{"formula": "SiCl3OC(CH3)(CHC(CH3)(O)) adsorbed on Si-terminated MnP-type RhSi(011) (axes b < a < c)", "xc": "rev-vdW-DF2", "remark": "a lower, chelated state may have been missed", "ΔZPVE on adsorption [eV]": 0, "adsorbate net charge from Bader charge analysis [e]": -1.38, "work-function difference between the surface with and without the adsorbate, one adsorbate per 1.58 nm² [eV]": -0.08, "maximum harmonic vibrational wavenumber of the adsorbate [1/cm]": 3080}
{"formula": "hydroxylated α-cristobalite SiO₂(101) with 4.9 single silanols per nm²", "case": "reaction O-SiHCl2* + H2O + H2O → O-SiHCl(OH)* + HCl + H2O (co-reactant's ligand exchange; following O-H* + SiHCl3 → O-SiHCl2* + HCl; the grafted Si is bonded to one O of the surface), slab model with a 1.63 nm² lateral cell", "xc": "transition-state theory on RPBE//r2SCAN+rVV10", "remark": "r2SCAN+rVV10 missed its lab check on barriers; a higher saddle may lie on the way; the products lie above the transition state", "log10(k/s⁻¹) from the adsorbed state at 100 °C": 2.6, "log10(k/s⁻¹) from the adsorbed state at 200 °C": 4.5, "log10(k/s⁻¹) from the adsorbed state at 300 °C": 5.8, "log10(k/s⁻¹) from the adsorbed state at 400 °C": 6.6}
{"formula": "GaN", "case": "point defect Pb_Ga, minimum-energy configuration at every charge state", "xc": "DFT-HSE06", "remark": "not checked against measurements", "relaxation volume of the defect with charge -1, electron chemical potential at the VBM [Å³]": 16.5, "relaxation volume (charge state -1, electron reservoir at the CBM) [Å³]": 10.4, "sensitivity of the defect formation energy to biaxial tensile strain in the (001) plane, charge state -1, electron chemical potential at the VBM [meV/%]": -269, "strain derivative of the defect formation energy under uniaxial tension along [100], charge state -1, Fermi level at the VBM [meV/%]": -91}
{"formula": "gold (Au)", "sg": "Fm-3m", "case": "Te on Au's site at the intrinsic stacking fault on (111)", "xc": "r2SCAN (VASP)", "remark": "not checked against measurements", "segregation energy at the site closest to the fault plane (negative = bound) [eV]": -0.135}
{"formula": "gaseous ReO2(OH)⁺", "case": "doublet, cation of: hydroxodioxorhenium", "xc": "ωB97X-D3(BJ)", "E_ZPE [eV]": 0.526, "lowest harmonic frequency [1/cm]": 148, "highest harmonic frequency ω_max [1/cm]": 3780}
{"formula": "amorphous HfO2 with 6.7 OH per nm²", "case": "reaction O-H* + Ti(NMe2)4 → O-Ti(NMe2)3* + HNMe2 (Ti(NMe2)4 = tetrakis(dimethylamido)titanium), 1.19 nm² cell, gas at 10 Pa", "xc": "transition-state theory on rev-vdW-DF2//r2SCAN+rVV10", "remark": "this method missed its lab check on sticking probabilities; one patch of a glass that a learned potential made; other bonds change too", "log10 of the rate constant of the reverse reaction in s⁻¹ at 250 °C": 8.1, "log10 of the reactive uptake coefficient at 250 °C": 0.0}
{"formula": "amorphous ternary oxide containing indium and gallium in a mole ratio of 1 to 5", "case": "O vacancy holding one H (charge 0; as H on metal; the missing O was bonded to 3 Ga; nearest metals Ga at 1.8 Å, Ga at 1.9 Å, Ga at 2.2 Å, Ga at 3.3 Å and In at 3.9 Å)", "xc": "HSE06 on r2SCAN geometries", "remark": "not checked against measurements; a learned potential made the glass; the structure isn't a minimum in HSE06; this form is never the stable one in HSE06", "In, Ga and H hyperfine-induced ESR width (SD of the full spectrum about its centre) [mT]": 580.7, "square root of the second central moment of the full EPR spectrum due to In, Ga and H hyperfine interactions without the nucleus contributing most [mT]": 12.8, "PR_spin (fraction of cell, ≈180 atoms)": 0.027}
{"formula": "glassy In₂O₃", "case": "O atom (neighbours In at 2.08 Å (which has 6 O), In at 2.15 Å (5 O), In at 2.16 Å (5 O), In at 2.26 Å (6 O)), sample 1, generated by quenching, no defect introduced, smeared by 1 eV, energy axis anchored to the peak position measured for ZnO", "xc": "r2SCAN with half a core hole", "remark": "not checked against measurements; a learned potential made the glass", "cross section at the 1st of 2 maxima in the O K-edge NEXAFS spectrum [Mb]": 1.03, "oxygen K-edge photoabsorption cross section at peak 2 of 2 [Mb]": 1.18}
{"formula": "amorphous InGaZnO4", "case": "H atom (neighbours Ga at 1.65 Å (which has 4 O), Zn at 1.70 Å (4 O); nearest O at 2.36 and 2.51 Å) at interstitial H (charge -1; as H on metal; nearest metals Ga at 1.7 Å, Zn at 1.7 Å, Zn at 2.8 Å, Ga at 3.1 Å and Zn at 3.2 Å)", "xc": "HSE06 on r2SCAN geometries", "remark": "such values missed their lab check, which had only other elements; a learned potential made the glass; usually not the lowest form at this charge", "²H quadrupole coupling constant C_Q [MHz]": 0.076, "EFG tensor asymmetry": 0.28}
{"formula": "pristine MgO (100) facet", "case": "F atom (bonded to 4 Mg of the surface) of reacted F2 (split into 2 × F (on Mg)), adsorbed at a surface density of 0.71 × 10¹⁴ per cm²", "xc": "r2SCAN ΔSCF on r2SCAN+rVV10 geometries", "remark": "not checked against measurements; other products may be lower", "F 1s XPS chemical shift referenced to the F-bonded F atom of gas-phase F₂ [eV]": -6.91, "initial-state (IS) contribution to the F 1s core-electron binding energy (CEBE) shift from F bound to another F atom in gaseous F₂ [eV]": -4.59, "core-hole relaxation part of ΔEB(F 1s) w.r.t. F bound to a neighbouring F in gas-phase F₂ [eV]": -2.32}
{"formula": "wurtzite AlN with Ca on 16.7% of the cation sites and Si on 16.7% of the cation sites", "case": "(0001) film at -1% biaxial strain, one quasi-random Al32Ca8Si8N48 cell", "xc": "r2SCAN+rVV10", "mean Bader charge on Al atoms [e]": 2.49, "mean Bader charge on Ca atoms [e]": 1.42, "mean Bader charge on Si atoms [e]": 3.13, "mean Bader charge on N atoms [e]": -2.42}
{"formula": "Cl loss from SiCl₂N(C(CH₃)(NCH(CH₃)₂))(CH(CH₃)₂)* to give SiClN(C(CH₃)(NCH(CH₃)₂))(CH(CH₃)₂)* + Cl* on CoSi₂(110) (Co/Si-terminated)", "xc": "harmonic transition-state theory on r2SCAN+rVV10//rev-vdW-DF2", "remark": "the same calculation in rev-vdW-DF2 missed its lab check on barriers; the saddle has no imaginary mode on a rigid slab", "200 °C forward rate constant, log10(k/s⁻¹)": 9.6, "300 °C forward rate constant, log10(k/s⁻¹)": 10.2, "400 °C forward rate constant, log10(k/s⁻¹)": 10.7, "log10 kb (s⁻¹ per site, unit coverages) at 300 °C": 7.1}